Computed values

Mn on La's site in hexagonal La2O3 (P-3m1) (charge +1, spin 3/2, about Cs symmetry, nucleus: La with 7 O at 2.36 to 2.70 Å, 3.95 Å from the atom with the most spin, mean of 2 alike) was studied in PBEsol on HSE06 geometries (remark: this charge is never the stable one), where its spin-up minus spin-down electron count in the atom's Voronoi cell equals 0.002 electrons.